cleavage of the Si–O bond by aqueous HF2⁻ in the SiF3-OSiH3 cluster model of SiO2, 1 further explicit water, etchant at 1 mol/L, associative path by ωB97M-V/C-PCM//B3LYP-D4 (remark: this method missed its lab check; with so few waters the separated reactants lie too high, so the etchant seems too reactive) -> G_rel of the 1st intermediate (adduct, T = 25 °C, referenced to separated reactants) -24.0 kJ mol⁻¹, G(TS2) − ΣG(isolated reactants) for the Si–O bond-forming step at 25 °C -2.0 kJ mol⁻¹, second-intermediate free energy referenced to the free reactants (adduct, 25 °C) -11.3 kJ mol⁻¹, ΔG of TS3 vs. separated reactants (Si-O bond breaking, 2 H transfers, 25 °C) 5.1 kJ mol⁻¹, Gibbs free energy of the product complex relative to the separated reactants at 25 °C -31.6 kJ mol⁻¹